Relaxed structures from a DFT study of an In vacancy near the interface of Al2O3 on In-terminated InP(001)

They can include metastable forms and reference structures, such as a clean host or a free molecule. Learned potentials proposed many of the starting structures, and made any amorphous part.

A periodic cell (Al58H2In55O98P48, charge -1), relaxed in r2SCAN:
261
Lattice="11.8136 0 0 0 11.8136 0 0.3338 0.4991 31.6408" pbc="T T T"
In 0.527 0.141 0.074
In 8.967 3.065 0.125
O 7.891 10.843 0.123
In 2.763 3.323 0.247
In 11.503 6.293 0.161
In 6.065 0.028 0.459
In 8.921 9.22 0.923
In 2.926 9.071 0.965
P 4.522 4.76 1.564
P 7.417 1.778 1.705
P 10.276 4.638 1.691
P 1.549 1.706 1.83
P 1.355 7.4 1.843
P 7.304 7.479 1.775
P 10.654 10.767 1.864
P 4.533 10.611 2.042
In 8.963 0.289 3.217
In 11.799 3.176 3.2
In 5.893 3.263 3.166
In 3.049 6.058 3.244
In 8.831 6.068 3.269
In 0.042 9.09 3.338
In 2.96 0.297 3.414
In 5.955 8.965 3.394
P 1.535 4.586 4.698
P 10.353 7.549 4.729
P 7.495 10.542 4.694
P 4.537 1.748 4.758
P 10.36 1.746 4.774
P 7.376 4.614 4.771
P 4.412 7.55 4.816
P 1.546 10.522 4.831
In 5.987 0.181 6.209
In 11.822 0.208 6.243
In 2.986 3.141 6.248
In 11.869 6.076 6.197
In 8.908 9.048 6.232
In 8.868 3.162 6.281
In 5.928 6.084 6.285
In 2.99 9.046 6.336
P 7.424 1.639 7.742
P 1.518 1.654 7.72
P 4.447 4.599 7.742
P 10.399 4.621 7.718
P 1.491 7.529 7.739
P 7.422 7.585 7.72
P 4.513 10.536 7.732
P 10.366 10.518 7.718
In 2.984 0.163 9.218
In 8.892 0.154 9.245
In 5.919 3.106 9.22
In 11.851 3.116 9.229
In 2.958 6.04 9.242
In 8.928 6.115 9.199
In 11.82 9.019 9.213
In 5.955 9.04 9.252
P 7.446 4.602 10.619
P 4.442 1.637 10.704
P 10.411 1.6 10.707
P 1.493 4.569 10.748
P 4.441 7.533 10.668
P 10.376 7.559 10.73
P 1.485 10.491 10.667
P 7.442 10.491 10.747
In 8.918 3.133 12.112
In 5.97 6.06 12.117
In 2.938 3.043 12.25
In 11.855 6.084 12.245
In 2.906 8.964 12.152
In 5.922 11.978 12.198
In 8.934 9.033 12.282
In 11.832 11.895 12.254
P 7.459 1.673 13.583
P 4.507 4.561 13.572
P 7.377 7.533 13.64
P 4.396 10.437 13.554
P 10.333 4.591 13.655
P 1.498 7.544 13.75
P 1.502 1.514 13.771
P 10.464 10.4 13.828
In 5.948 3.098 15.084
In 11.751 3.065 15.126
In 3.213 6.161 15.087
In 5.816 8.988 15.102
In 8.894 11.99 15.085
In 8.847 6.075 15.161
In 2.941 11.67 15.244
In 11.853 8.771 15.545
P 1.805 4.366 16.317
P 4.737 1.252 16.415
P 7.247 10.655 16.46
P 10.22 1.72 16.673
P 7.29 4.598 16.657
P 4.245 7.799 16.698
P 10.321 7.222 16.848
P 1.336 10.534 17.044
In 8.782 9.021 17.541
In 3.094 2.617 17.576
In 6.139 6.603 17.79
O 1.098 7.549 18.063
In 11.892 0.575 18.205
In 8.68 3.086 18.188
In 1.373 5.638 18.352
O 1.897 9.987 18.43
In 6.078 12.044 18.424
O 7.168 8.177 18.636
O 1.51 1.981 18.829
O 4.436 3.352 19.035
O 7.678 1.432 19.191
H 9.522 3.991 19.395
Al 1.014 8.657 19.36
O 8.571 10.262 19.357
O 3.258 5.891 19.549
O 4.273 0.751 19.754
Al 4.622 4.858 19.86
O 6.011 5.914 19.863
O 11.221 9.23 19.874
O 0.78 4.497 20.005
Al 7.123 9.336 19.961
O 5.704 10.414 20.077
O 11.509 11.711 20.149
Al 1.169 2.811 20.323
Al 10.053 10.619 20.288
Al 4.407 2.346 20.56
O 2.241 8.329 20.712
O 11.829 7.017 20.819
Al 4.326 11.227 20.894
Al 7.91 1.396 20.976
O 11.407 2.426 21.024
Al 3.032 6.812 21.005
O 6.122 2.115 21.223
O 9.492 0.497 21.35
O 2.697 2.804 21.28
Al 0.413 5.492 21.395
O 7.136 8.248 21.41
O 4.754 4.074 21.466
Al 6.172 6.729 21.452
Al 10.901 8.349 21.487
O 8.442 3.052 21.719
O 9.534 9.615 21.659
Al 11.339 0.75 21.779
O 2.917 10.568 21.804
O 4.482 6.929 22.003
Al 10.206 3.23 22.111
Al 6.634 3.672 22.14
O 2.14 5.651 22.08
O 7.297 11.95 22.187
Al 2.048 9.131 22.29
O 4.371 0.475 22.421
O 10.855 4.874 22.351
Al 3.063 4.087 22.544
O 6.863 5.459 22.514
O 1.203 0.88 22.564
O 9.79 7.411 22.624
O 0.303 9.129 22.626
Al 8.424 8.61 22.701
Al 5.947 1.01 22.897
Al 8.934 11.542 23.023
Al 2.695 11.875 23.142
O 10.807 11.515 23.248
O 10.945 2.364 23.471
O 6.389 2.681 23.605
Al 10.197 6.02 23.587
O 2.784 8.119 23.592
O 1.583 3.752 23.695
O 4.151 4.743 23.8
Al 1.01 2.065 23.919
Al 3.759 6.571 23.852
O 8.508 10.019 23.891
O 7.568 7.741 24.049
Al 11.776 10.279 23.955
O 8.785 1.177 24.16
Al 7.174 6.05 24.207
O 1.809 10.468 24.212
O 8.882 5.224 24.421
O 2.806 1.273 24.497
O 11.668 6.368 24.542
O 6.167 0.457 24.658
Al 7.293 1.793 24.831
Al 1.14 5.122 24.812
O 5.25 6.879 24.757
Al 10.263 1.689 25.09
Al 2.385 8.993 25.093
Al 4.998 4.57 25.341
O 2.585 5.98 25.284
Al 8.145 8.988 25.302
O 12.06 1.469 25.401
O 6.733 4.804 25.392
O 10.99 9.608 25.379
O 6.343 9.603 25.589
O 9.432 7.641 25.752
Al 11.338 7.794 25.819
Al 8.478 4.185 25.892
Al 3.681 1.412 26.042
O 10.175 3.369 25.982
Al 5.394 8.178 25.974
O 4.585 2.989 26.107
Al 6.084 11.264 26.108
O 3.708 8.773 26.219
O 7.781 2.563 26.274
O 1.24 8.347 26.256
O 1.029 4.313 26.404
O 9.71 0.518 26.493
O 4.559 11.844 26.761
O 4.471 5.36 26.95
O 8.579 9.777 26.893
Al 10.26 10.563 26.857
Al 0.746 1.013 26.984
Al 2.602 5.122 27.09
Al 11.409 3.632 27.224
O 11.096 6.579 27.171
Al 9.329 6.69 27.226
O 6.556 7.475 27.18
O 12.048 11.212 27.215
O 2.387 1.467 27.295
O 8.631 5.102 27.429
O 6.93 12.13 27.45
Al 8.414 1.341 27.61
Al 2.593 8.143 27.633
Al 4.795 3.679 27.858
O 11.539 2.036 28.033
O 1.924 6.484 28.029
Al 5.543 6.364 28.202
Al 7.67 8.91 28.246
O 3.055 3.839 28.333
O 4.156 7.612 28.433
O 10.816 9.457 28.402
Al 12.098 6.187 28.532
O 4.876 2.121 28.619
O 6.141 4.667 28.59
O 8.84 7.516 28.65
O 6.099 9.713 28.609
Al 5.379 12.218 28.553
Al 0.415 10.399 28.744
O 8.555 2.733 28.772
O 11.697 4.479 28.797
O 2.014 9.567 28.775
Al 3.058 1.965 28.931
Al 7.866 4.308 28.894
O 9.217 12.183 29.058
O 3.683 11.988 29.347
Al 10.682 1.26 29.413
Al 5.158 8.58 29.521
Al 10.019 8.437 29.67
O 8.491 9.592 29.749
O 11.5 7.158 29.793
O 6.079 7.104 29.89
Al 3.018 10.524 29.936
O 11.814 11.743 29.877
Al 8.048 11.253 30.005
O 6.439 12.059 30.037
O 1.737 2.194 30.131
Al 0.571 3.536 30.168
O 8.099 4.875 30.603
O 10.915 2.527 30.71
O 4.155 9.379 30.673
H 4.266 3.038 30.853
O 1.284 4.775 31.199
O 10.351 8.436 31.427
O 2.093 10.82 31.394
In 6.764 6.243 31.63

A periodic cell (Al58H2In55O98P48, charge -1), relaxed in r2SCAN:
261
Lattice="11.8136 0 0 0 11.8136 0 0.3338 0.4991 31.6408" pbc="T T T"
In 0.511 0.137 0.067
In 8.961 3.052 0.124
O 7.882 10.834 0.11
In 2.745 3.304 0.233
In 11.484 6.287 0.153
In 6.054 0.019 0.438
In 8.909 9.213 0.917
In 2.925 9.063 0.974
P 4.516 4.74 1.557
P 7.412 1.759 1.702
P 10.275 4.625 1.693
P 1.544 1.693 1.834
P 1.35 7.385 1.837
P 7.304 7.464 1.782
P 10.646 10.753 1.863
P 4.54 10.6 2.044
In 8.959 0.274 3.216
In 5.89 3.246 3.158
In 11.802 3.166 3.203
In 3.047 6.042 3.235
In 8.834 6.054 3.272
In 0.038 9.073 3.33
In 2.963 0.285 3.411
In 5.959 8.953 3.397
P 1.538 4.576 4.707
P 10.362 7.531 4.737
P 7.501 10.527 4.704
P 4.542 1.732 4.761
P 10.363 1.727 4.775
P 7.378 4.591 4.769
P 4.413 7.531 4.815
P 1.548 10.5 4.825
In 5.995 0.169 6.214
In 11.832 0.187 6.236
In 2.996 3.13 6.249
In 0.065 6.064 6.212
In 8.917 9.03 6.236
In 8.871 3.14 6.278
In 5.93 6.061 6.277
In 2.989 9.026 6.331
P 1.53 1.633 7.714
P 10.398 4.599 7.721
P 7.428 7.558 7.714
P 4.511 10.518 7.727
P 10.384 10.495 7.725
P 7.435 1.622 7.757
P 4.465 4.575 7.753
P 1.516 7.506 7.763
In 3.01 0.163 9.219
In 5.938 3.092 9.245
In 11.861 3.094 9.215
In 8.915 6.078 9.2
In 5.949 9.01 9.228
In 11.843 9.005 9.223
In 8.912 11.945 9.247
In 2.989 6.012 9.267
P 4.47 1.617 10.732
P 10.417 1.599 10.71
P 1.527 4.506 10.746
P 7.441 4.594 10.672
P 4.491 7.498 10.697
P 10.396 7.508 10.71
P 1.511 10.496 10.671
P 7.426 10.465 10.716
In 8.929 3.116 12.143
In 2.96 8.973 12.126
In 5.972 6.028 12.223
In 11.871 6.009 12.209
In 8.885 8.957 12.192
In 11.888 11.943 12.245
In 5.962 11.956 12.22
In 2.97 3.01 12.296
P 7.473 1.666 13.62
P 4.473 10.386 13.572
P 10.423 4.502 13.69
P 4.446 4.575 13.68
P 1.527 7.507 13.65
P 7.489 7.462 13.724
P 10.339 10.453 13.656
P 1.563 1.479 13.845
In 5.933 3.072 15.114
In 5.902 8.948 15.132
In 11.713 8.852 15.086
In 8.966 12.05 15.147
In 8.905 5.88 15.217
In 3.131 6.198 15.211
In 11.858 3.046 15.265
In 3.008 11.57 15.289
P 7.267 10.704 16.443
P 4.589 1.37 16.492
P 1.559 4.703 16.596
P 7.37 4.476 16.717
P 4.362 7.767 16.74
P 10.519 1.468 16.767
P 10.416 7.345 16.774
P 1.274 10.113 16.808
In 3.035 2.928 17.647
In 8.803 9.103 17.576
O 1.583 8.878 17.815
In 6.197 6.494 17.858
In 8.904 2.908 18.137
In 6.048 0.332 18.439
In 0.255 6.044 18.424
In 0.624 12.031 18.399
O 7.264 8.108 18.605
O 1.502 2.032 18.796
O 4.406 3.386 19.127
O 7.756 1.413 19.166
H 9.703 4.054 19.185
O 8.528 10.283 19.369
O 2.309 10.785 19.497
O 3.241 6.022 19.614
Al 1.353 9.32 19.552
O 4.367 0.789 19.771
O 11.396 9.347 19.816
O 5.514 10.281 19.785
O 0.615 4.567 19.899
Al 4.514 4.903 19.945
O 5.985 5.894 19.915
Al 7.024 9.327 19.877
Al 1.064 2.907 20.239
O 11.474 11.782 20.217
Al 10.022 10.71 20.294
Al 3.877 10.994 20.297
O 11.726 6.943 20.497
Al 4.349 2.323 20.722
O 2.263 8.468 20.866
Al 7.896 1.47 20.963
O 11.352 2.475 21.014
O 6.207 2.263 21.136
Al 3.001 6.894 21.061
O 2.537 2.985 21.212
O 9.441 0.496 21.364
Al 0.403 5.513 21.355
O 7.105 8.291 21.364
Al 10.974 8.375 21.359
O 4.679 4.098 21.546
Al 6.134 6.772 21.472
O 9.59 9.559 21.552
O 8.484 3.121 21.697
Al 11.308 0.821 21.833
O 3.229 10.695 22.029
Al 10.211 3.294 22.121
Al 6.652 3.748 22.108
O 2.047 5.727 22.096
O 4.46 6.96 22.066
O 7.215 12.026 22.162
O 4.198 1.283 22.353
O 10.885 4.925 22.371
Al 3.016 4.133 22.545
O 6.854 5.511 22.516
O 9.866 7.414 22.546
Al 2.14 9.319 22.506
O 1.195 0.941 22.561
Al 8.465 8.605 22.613
O 0.328 9.116 22.551
Al 5.87 1.156 22.808
Al 8.869 11.598 23.02
Al 2.816 12.174 23.001
O 10.775 11.52 23.248
O 10.917 2.348 23.453
O 6.421 2.766 23.579
Al 10.192 6.065 23.603
O 1.567 3.773 23.735
O 2.809 8.129 23.68
O 4.098 4.789 23.845
O 8.506 10.026 23.804
Al 3.782 6.61 23.908
Al 11.723 10.234 23.907
Al 0.987 2.087 23.95
O 7.617 7.751 23.982
O 8.738 1.184 24.171
Al 7.151 6.085 24.213
O 1.723 10.357 24.184
O 8.873 5.24 24.412
O 6.055 0.515 24.595
O 2.734 1.242 24.563
O 11.662 6.4 24.565
Al 7.234 1.817 24.805
Al 1.136 5.154 24.836
O 5.291 6.931 24.772
Al 10.23 1.687 25.091
Al 2.346 8.989 25.167
Al 8.152 9.003 25.243
Al 4.994 4.531 25.338
O 2.566 6.017 25.347
O 12.02 1.506 25.421
O 6.721 4.823 25.392
O 10.958 9.588 25.362
O 6.341 9.624 25.551
O 9.412 7.63 25.74
Al 11.323 7.795 25.844
Al 8.456 4.189 25.874
O 10.148 3.369 25.977
Al 5.38 8.22 25.995
Al 6.048 11.292 26.043
Al 3.659 1.396 26.061
O 4.583 2.963 26.109
O 7.751 2.565 26.256
O 1.208 8.35 26.336
O 3.69 8.783 26.279
O 1.01 4.324 26.422
O 9.693 0.513 26.482
Al 10.244 10.557 26.841
O 4.534 11.821 26.76
O 4.471 5.342 26.948
O 8.566 9.771 26.858
Al 0.73 1.008 26.983
Al 2.595 5.126 27.104
Al 11.388 3.622 27.218
O 11.07 6.566 27.178
Al 9.305 6.682 27.216
O 6.536 7.499 27.194
O 12.033 11.204 27.205
O 2.368 1.457 27.316
O 8.606 5.095 27.422
O 6.909 12.127 27.4
Al 8.39 1.337 27.585
Al 2.575 8.124 27.681
Al 4.788 3.666 27.863
O 11.523 2.028 28.038
O 1.91 6.464 28.074
Al 5.532 6.358 28.203
Al 7.647 8.908 28.216
O 3.052 3.829 28.342
O 10.797 9.45 28.39
Al 12.074 6.168 28.534
O 4.141 7.586 28.469
Al 5.367 12.187 28.531
O 4.869 2.1 28.61
O 6.129 4.66 28.604
O 8.819 7.513 28.635
O 6.074 9.719 28.602
Al 0.398 10.389 28.734
O 8.539 2.721 28.76
O 11.664 4.463 28.803
O 1.995 9.558 28.807
Al 3.053 1.952 28.94
Al 7.856 4.297 28.888
O 9.198 12.171 29.038
Al 10.661 1.246 29.405
O 3.675 11.976 29.353
Al 5.154 8.576 29.528
Al 9.995 8.43 29.656
O 8.469 9.583 29.729
O 11.472 7.145 29.791
O 6.086 7.106 29.896
O 11.797 11.73 29.874
Al 3.007 10.52 29.951
Al 8.039 11.242 29.991
O 6.435 12.052 30.017
O 1.729 2.184 30.143
Al 0.552 3.52 30.162
O 8.096 4.861 30.602
O 10.901 2.504 30.714
O 4.152 9.377 30.684
H 4.264 3.011 30.859
O 1.265 4.756 31.199
O 10.331 8.432 31.417
O 2.093 10.825 31.416
In 6.762 6.231 31.626

A periodic cell (Al58H2In55O98P48, net moment 1 μB), relaxed in r2SCAN:
261
Lattice="11.8136 0 0 0 11.8136 0 0.3338 0.4991 31.6408" pbc="T T T"
In 6.446 5.713 -0.003
In 0.509 0.14 0.059
In 8.988 3.063 0.148
O 7.903 10.855 0.099
In 2.757 3.319 0.228
In 11.513 6.298 0.161
In 6.077 0.04 0.429
In 8.933 9.233 0.904
In 2.935 9.087 0.985
P 4.524 4.754 1.559
P 7.422 1.779 1.706
P 10.296 4.649 1.697
P 1.549 1.712 1.819
P 1.366 7.407 1.846
P 7.321 7.486 1.762
P 10.656 10.782 1.862
P 4.555 10.632 2.033
In 8.978 0.307 3.215
In 11.828 3.195 3.196
In 5.906 3.275 3.158
In 3.073 6.075 3.235
In 8.854 6.092 3.259
In 0.061 9.112 3.324
In 2.981 0.324 3.392
In 5.982 8.986 3.376
P 1.557 4.614 4.699
P 10.379 7.576 4.72
P 7.515 10.565 4.694
P 4.551 1.768 4.752
P 10.381 1.771 4.768
P 7.396 4.636 4.756
P 4.434 7.58 4.805
P 1.568 10.554 4.815
In 6.011 0.217 6.192
In 11.856 0.245 6.225
In 3.017 3.175 6.234
In 0.089 6.119 6.185
In 8.947 9.082 6.213
In 8.896 3.199 6.261
In 5.96 6.12 6.258
In 3.02 9.093 6.313
P 1.544 1.699 7.713
P 7.447 1.684 7.727
P 4.486 4.636 7.723
P 10.417 4.673 7.702
P 1.524 7.585 7.73
P 7.464 7.616 7.697
P 4.543 10.577 7.727
P 10.404 10.555 7.707
In 3.024 0.222 9.199
In 8.925 0.2 9.202
In 5.966 3.165 9.205
In 11.885 3.188 9.193
In 3.018 6.106 9.198
In 8.953 6.156 9.19
In 6.017 9.086 9.208
In 11.861 9.074 9.206
P 7.471 4.665 10.649
P 4.563 7.541 10.638
P 4.491 1.702 10.692
P 10.406 1.693 10.653
P 1.525 4.674 10.699
P 10.394 7.614 10.726
P 1.545 10.54 10.66
P 7.492 10.532 10.723
In 11.848 0.196 12.142
In 8.942 3.193 12.121
In 3.049 8.996 12.054
In 5.99 0.222 12.154
In 3.006 3.19 12.163
In 6.043 6.118 12.194
In 11.889 6.16 12.219
In 8.94 9.059 12.276
P 4.489 10.482 13.508
P 1.523 1.686 13.591
P 7.474 1.731 13.594
P 4.521 4.647 13.639
P 10.408 4.634 13.654
P 1.591 7.648 13.661
P 10.46 10.528 13.722
P 7.451 7.58 13.787
In 2.746 11.687 14.952
In 8.942 0.258 15.073
In 5.893 3.058 15.105
In 11.839 3.088 15.103
In 3.11 6.195 15.092
In 5.873 9.134 15.149
In 0.672 9.588 15.149
In 9.009 6.077 15.225
P 4.552 1.211 16.369
P 1.73 4.502 16.424
P 7.374 10.678 16.503
P 7.4 4.549 16.638
P 10.718 7.527 16.642
P 10.398 1.635 16.659
P 4.397 7.685 16.778
In 3.076 2.711 17.645
In 8.959 9.052 17.6
P 2.628 8.981 17.675
In 0.37 5.816 18.038
In 6.308 6.433 17.96
In 8.815 2.981 18.161
In 0.286 0.312 18.254
O 1.606 7.905 18.368
In 6.068 12.095 18.389
O 7.395 8.043 18.628
O 1.434 2.014 18.758
O 3.107 9.872 18.873
O 7.748 1.397 19.137
O 4.427 3.243 19.131
H 9.642 4.069 19.238
O 8.61 10.238 19.373
O 3.367 5.946 19.635
O 4.257 0.617 19.701
O 0.615 4.645 19.828
O 5.704 10.245 19.815
Al 0.841 8.35 19.896
Al 7.166 9.263 19.907
Al 4.575 4.764 19.951
O 6.057 5.769 19.962
O 11.175 9.247 19.958
Al 1.058 2.937 20.188
Al 4.027 10.754 20.204
O 11.539 11.706 20.249
Al 10.026 10.702 20.364
Al 4.327 2.165 20.71
O 11.758 7.058 20.758
Al 7.894 1.41 20.949
O 11.353 2.49 20.965
O 2.243 8.318 20.976
O 6.184 2.143 21.117
Al 3.084 6.782 21.097
O 2.531 2.934 21.18
O 9.467 0.492 21.338
Al 0.404 5.499 21.355
O 7.113 8.217 21.391
Al 6.162 6.685 21.512
O 4.699 3.991 21.561
Al 10.782 8.41 21.608
O 8.455 3.074 21.671
O 9.452 9.654 21.711
Al 11.315 0.832 21.834
O 3.104 10.623 21.815
Al 10.188 3.271 22.09
Al 6.62 3.664 22.106
O 2.068 5.637 22.073
O 4.504 6.911 22.113
O 7.241 11.936 22.138
O 4.207 1.125 22.315
O 10.844 4.922 22.332
O 1.191 0.906 22.545
Al 3.02 4.062 22.549
Al 2.109 9.253 22.513
O 6.855 5.429 22.557
O 9.735 7.41 22.647
O 0.282 9.112 22.628
Al 8.331 8.608 22.734
Al 5.883 1.051 22.8
Al 8.881 11.508 23.012
Al 2.786 12.076 22.96
O 10.775 11.502 23.254
O 10.917 2.307 23.399
O 6.407 2.671 23.558
Al 10.167 6.02 23.627
O 1.556 3.732 23.729
O 2.812 8.098 23.701
O 4.088 4.738 23.845
Al 1.012 2.038 23.945
O 8.44 10.006 23.919
Al 3.758 6.556 23.95
Al 11.749 10.271 23.967
O 8.739 1.137 24.133
O 7.523 7.713 24.064
O 1.792 10.365 24.141
Al 7.138 6.018 24.251
O 8.859 5.2 24.435
O 2.742 1.211 24.515
O 6.067 0.432 24.578
O 11.653 6.363 24.551
Al 7.237 1.747 24.791
Al 1.12 5.106 24.842
O 5.249 6.843 24.842
Al 10.222 1.636 25.06
Al 2.367 8.977 25.177
O 2.551 5.969 25.348
Al 8.107 8.96 25.332
O 12.013 1.435 25.388
Al 4.973 4.521 25.359
O 6.71 4.753 25.412
O 10.965 9.578 25.38
O 6.307 9.572 25.606
O 9.405 7.606 25.753
Al 11.318 7.777 25.849
O 10.148 3.323 25.948
Al 8.449 4.13 25.888
Al 3.641 1.374 26.041
Al 5.365 8.158 26.045
O 4.559 2.941 26.109
Al 6.027 11.248 26.053
O 7.751 2.503 26.24
O 1.208 8.331 26.317
O 3.685 8.758 26.302
O 0.993 4.282 26.422
O 9.681 0.469 26.46
O 4.514 11.802 26.743
O 8.556 9.732 26.915
Al 10.23 10.53 26.869
Al 0.705 0.983 26.977
O 4.454 5.31 26.977
Al 2.578 5.086 27.12
Al 11.361 3.596 27.219
O 11.071 6.541 27.175
Al 9.302 6.648 27.231
O 6.548 7.443 27.219
O 12.026 11.177 27.213
O 2.347 1.436 27.291
O 8.62 5.05 27.426
O 6.89 12.09 27.398
Al 8.384 1.288 27.573
Al 2.566 8.099 27.695
Al 4.776 3.635 27.87
O 11.496 2.001 28.023
O 1.897 6.439 28.07
Al 5.532 6.315 28.233
O 3.033 3.792 28.346
Al 7.646 8.859 28.268
O 10.795 9.423 28.401
Al 12.063 6.141 28.541
O 4.139 7.555 28.472
Al 5.355 12.166 28.533
O 4.853 2.071 28.613
O 6.134 4.615 28.607
O 6.078 9.674 28.632
O 8.555 2.677 28.741
O 8.828 7.473 28.661
O 11.654 4.436 28.799
O 1.98 9.529 28.814
Al 0.387 10.375 28.752
Al 3.033 1.918 28.925
Al 7.863 4.252 28.896
O 9.193 12.121 29.013
O 3.659 11.944 29.332
Al 10.632 1.235 29.405
Al 5.142 8.539 29.549
Al 10.008 8.403 29.674
O 11.46 7.112 29.798
O 8.471 9.544 29.77
O 6.075 7.068 29.91
O 11.777 11.722 29.876
Al 2.997 10.494 29.952
Al 8.032 11.212 29.988
O 6.43 12.029 30.012
O 1.718 2.158 30.133
Al 0.553 3.504 30.163
O 8.104 4.831 30.602
O 10.895 2.496 30.711
O 4.135 9.35 30.69
H 4.27 3.035 30.845
O 1.272 4.751 31.182
O 10.384 8.453 31.426
O 2.089 10.823 31.413
